Calculated properties

Nb₂WCo₅Ni₄ (Pmm2) was studied in SevenNet-l3i5 (machine-learned potential), where its shear modulus (Hill average) equals 68.61 GPa, its Young's modulus (Hill average) equals 186.9 GPa, its Poisson's ratio (Hill average) equals 0.362, its longitudinal speed of sound in a polycrystal equals 5.570 km/s, its transverse speed of sound in a polycrystal equals 2.590 km/s and its elastic Debye temperature equals 377.6 K.
Zr₃IrCoNiAl₃ (P-62m) was studied in SevenNet-0 (machine-learned potential), where its shear modulus (Hill average) equals 19.12 GPa, its Young's modulus (Hill average) equals 54.73 GPa, its highest zone-centre vibration of the computed cell equals 279.2 cm⁻¹, its energy relative to the P-6 order equals -4.586 meV/atom, its Poisson's ratio (Hill average) equals 0.431 and its longitudinal speed of sound in a polycrystal equals 4.638 km/s.
Ni4Pd3 (I4/mmm) was studied in PET-OMat-S (machine-learned potential), where its shear modulus (Hill average) equals 66.78 GPa, its Young's modulus (Hill average) equals 178.4 GPa, its elastic constant C11 equals 273.5 GPa, its elastic constant C12 equals 116.9 GPa, its elastic constant C13 equals 160.9 GPa and its elastic constant C33 equals 211.5 GPa.
Sc₆GaSi (P-6m2) was studied in PET-OMAD-S (machine-learned potential), where its shear modulus (Hill average) equals 41.78 GPa, its Young's modulus (Hill average) equals 104.0 GPa, its elastic constant C11 equals 115.2 GPa, its elastic constant C12 equals 42.44 GPa, its elastic constant C13 equals 44.57 GPa and its elastic constant C33 equals 117.7 GPa.
MgIn2Se4 (P-42m) was studied in PET-OMat-S (machine-learned potential), where its shear modulus (Hill average) equals 14.51 GPa, its Young's modulus (Hill average) equals 37.26 GPa, its elastic constant C11 equals 41.88 GPa, its elastic constant C12 equals 27.45 GPa, its elastic constant C13 equals 21.03 GPa and its elastic constant C33 equals 37.36 GPa.
Within MACE-MPA-0 (machine-learned potential), Y₆Ga₂N (Fm-3m) is found to have a shear modulus (Hill average) of 38.23 GPa, a Young's modulus (Hill average) of 96.13 GPa, an elastic constant C11 of 104.2 GPa, an elastic constant C12 of 46.92 GPa, an elastic constant C44 of 46.35 GPa and a Poisson's ratio (Hill average) of 0.257.
Within MACE-MPA-0 (machine-learned potential), Ru₂PtCu₄Al₃ (P3m1) is found to have a shear modulus (Hill average) of 32.07 GPa, a Young's modulus (Hill average) of 89.27 GPa, an elastic constant C11 of 192.3 GPa, an elastic constant C12 of 134.7 GPa, an elastic constant C13 of 83.66 GPa and an elastic constant C33 of 247.1 GPa.
Within PET-OMat-S (machine-learned potential), Ni₂AuIn₂ (P3m1) is found to have a shear modulus (Hill average) of 32.65 GPa, a Young's modulus (Hill average) of 88.74 GPa, an elastic constant C11 of 146.2 GPa, an elastic constant C12 of 97.26 GPa, an elastic constant C13 of 64.73 GPa and an elastic constant C33 of 200.1 GPa.
Within MACE-MPA-0 (machine-learned potential), MnPt₅Zn₄ (P4/mmm) is found to have a shear modulus (Hill average) of 67.29 GPa, a Young's modulus (Hill average) of 179.3 GPa, an elastic constant C11 of 275.7 GPa, an elastic constant C12 of 105.7 GPa, an elastic constant C13 of 151.4 GPa and an elastic constant C33 of 232.8 GPa.
Os₄Rh₅ (I4/mmm) was studied in PET-OMat-S (machine-learned potential), where its shear modulus (Hill average) equals 171.6 GPa, its Young's modulus (Hill average) equals 430.1 GPa, its elastic constant C11 equals 539.5 GPa, its elastic constant C12 equals 125.9 GPa, its elastic constant C13 equals 207.2 GPa and its elastic constant C33 equals 456.9 GPa.
Within rev-vdW-DF2, MgO (magnesia) is found to have a shear modulus (Hill average) of 128.4 GPa, a Young's modulus (Hill average) of 303.5 GPa, a Poisson's ratio (Hill average) of 0.182, a longitudinal speed of sound in a polycrystal of 9.635 km/s, a transverse speed of sound in a polycrystal of 6.006 km/s and an elastic Debye temperature of 933.5 K. Measurements on it find a shear modulus of 129.4 GPa (periclase, 298 K, Voigt-Reuss-Hill average), a Young's modulus of 332 GPa (298 K, Irtran 5), a Poisson's ratio of 0.18 (cubic), a longitudinal speed of sound of 9.696 km/s (rock salt, 293 K, Hill average of single-crystal constants, resonance), a transverse speed of sound of 6.04 km/s (isotropic average) and a Debye temperature of 950 K (calorimetric, from low-temperature heat capacity).
Within MACE-MPA-0 (machine-learned potential), CoAu3Sn4 (P-3m1) is found to have a shear modulus (Hill average) of 23.91 GPa, a Young's modulus (Hill average) of 65.32 GPa, an elastic constant C11 of 109.5 GPa, an elastic constant C12 of 70.99 GPa, an elastic constant C13 of 61.35 GPa and an elastic constant C33 of 123.1 GPa.
BeCd₃SeTe₃ (Amm2) was studied in MACE-MPA-0+D3(BJ) (machine-learned potential), where its shear modulus (Hill average) equals 14.84 GPa, its Young's modulus (Hill average) equals 40.50 GPa, its Poisson's ratio (Hill average) equals 0.365, its longitudinal speed of sound in a polycrystal equals 3.517 km/s, its transverse speed of sound in a polycrystal equals 1.624 km/s and its elastic Debye temperature equals 175.7 K.
MnMoP₂ (P6₃/mmc) was studied in r²SCAN (remark: doubtful), where its shear modulus (Hill average) equals 111.3 GPa, its Young's modulus (Hill average) equals 267.6 GPa, its elastic constant C11 equals 247.1 GPa, its elastic constant C12 equals 57.71 GPa, its elastic constant C13 equals 119.0 GPa and its elastic constant C33 equals 291.1 GPa.
Within PET-OMat-S (machine-learned potential), Cu₇Ni (Fm-3m) is found to have a shear modulus (Hill average) of 55.58 GPa, a Young's modulus (Hill average) of 148.6 GPa, a highest zone-centre vibration of the computed cell of 259.9 cm⁻¹, a Poisson's ratio (Hill average) of 0.337, a longitudinal speed of sound in a polycrystal of 5.016 km/s and a transverse speed of sound in a polycrystal of 2.486 km/s.
Within PET-OMAD-S (machine-learned potential), Ca₃LaS₄ (Cmmm) is found to have a shear modulus (Hill average) of 36.64 GPa, a Young's modulus (Hill average) of 93.24 GPa, a Poisson's ratio (Hill average) of 0.272, a longitudinal speed of sound in a polycrystal of 5.769 km/s, a transverse speed of sound in a polycrystal of 3.227 km/s and an elastic Debye temperature of 376.9 K.
Within PET-MAD-S 1.6 (machine-learned potential), Sr4SeTe3 (Cmmm) is found to have a shear modulus (Hill average) of 23.48 GPa, a Young's modulus (Hill average) of 58.26 GPa, a Poisson's ratio (Hill average) of 0.241, a longitudinal speed of sound in a polycrystal of 3.817 km/s, a transverse speed of sound in a polycrystal of 2.230 km/s and an elastic Debye temperature of 223.6 K.
Fe₅Mn₃ (I4/mmm) was studied in MEAM (force field), where its shear modulus (Hill average) equals 76.63 GPa, its Young's modulus (Hill average) equals 197.2 GPa, its elastic constant C11 equals 273.1 GPa, its elastic constant C12 equals 61.73 GPa, its elastic constant C13 equals 125.0 GPa and its elastic constant C33 equals 217.9 GPa.
Within PET-OMat-S (machine-learned potential), Ru2CoPt4Cu (P4/mmm) is found to have a shear modulus (Hill average) of 97.31 GPa, a Young's modulus (Hill average) of 255.3 GPa, an elastic constant C11 of 312.9 GPa, an elastic constant C12 of 196.0 GPa, an elastic constant C13 of 173.2 GPa and an elastic constant C33 of 322.3 GPa.
GaBSb₂ (P-4m2) was studied in MACE-MPA-0 (machine-learned potential), where its shear modulus (Hill average) equals 25.40 GPa, its Young's modulus (Hill average) equals 67.24 GPa, its elastic constant C11 equals 93.46 GPa, its elastic constant C12 equals 36.43 GPa, its elastic constant C13 equals 56.47 GPa and its elastic constant C33 equals 89.74 GPa.
Within MACE-MPA-0 (machine-learned potential), Co6CuNi5 (Immm) is found to have a shear modulus (Hill average) of 105.1 GPa, a Young's modulus (Hill average) of 270.5 GPa, a Poisson's ratio (Hill average) of 0.287, a longitudinal speed of sound in a polycrystal of 6.286 km/s, a transverse speed of sound in a polycrystal of 3.436 km/s and an elastic Debye temperature of 512.2 K.
CaCuBi (P4/nmm) was studied in PET-OMat-S (machine-learned potential), where its shear modulus (Hill average) equals 20.88 GPa, its Young's modulus (Hill average) equals 54.00 GPa, its elastic constant C11 equals 79.14 GPa, its elastic constant C12 equals 22.16 GPa, its elastic constant C13 equals 29.57 GPa and its elastic constant C33 equals 71.15 GPa.
Within PET-OMat-S (machine-learned potential), Co₄AgCu (Amm2) is found to have a shear modulus (Hill average) of 53.60 GPa, a Young's modulus (Hill average) of 144.3 GPa, a Poisson's ratio (Hill average) of 0.346, a longitudinal speed of sound in a polycrystal of 4.964 km/s, a transverse speed of sound in a polycrystal of 2.410 km/s and an elastic Debye temperature of 350.1 K.
Ca₅Au₄Mg (P4/mmm) was studied in SevenNet-0 (machine-learned potential), where its shear modulus (Hill average) equals 14.81 GPa, its Young's modulus (Hill average) equals 39.48 GPa, its elastic constant C11 equals 61.53 GPa, its elastic constant C12 equals 33.90 GPa, its elastic constant C13 equals 31.34 GPa and its elastic constant C33 equals 44.76 GPa.